Calculated properties

With DFT (r2SCAN), we obtain for Pt_In in c-indium oxide (charge +1, on the In site with 6 O at 2.18 Å, atom: In with 6 O at 2.12 to 2.22 Å, 3.8 Å from the defect) a ground-state q_Bader(In) of 1.93 e and a shift in the QTAIM atomic charge of In from its value in the defect-free crystal of 0.00 e.
Calculations on In_i in IGZO in P2/m (Ga and Zn ordered in rows, charge +3, on the In site with 6 O at 2.17 to 2.23 Å, atom: In with 5 O at 2.03 to 2.20 Å and 1 Zn at 2.90 Å, part of the defect) with DFT (r2SCAN) yield a ground-state q_Bader(In) of 1.89 e.